First-principles data

| Crystal | Symmetry | Method | C13 [GPa] | C33 [GPa] | C44 [GPa] | Poisson's ratio (Hill) | Longitudinal sound speed in the polycrystalline material [km s⁻¹] | Transverse acoustic velocity vT in polycrystalline form [km s⁻¹] |
|---|---|---|---|---|---|---|---|---|
| Ca4PTe2Cl | I4/mmm | GGA-PBEsol | 18.92 | 55.27 | 18.21 | 0.245 | 4.478 | 2.601 |
| tetragonal magnesium tin nitride (MgSnN2) | I-42d | GGA-PBEsol | 111.0 | 172.4 | 95.72 | 0.300 | 6.380 | 3.409 |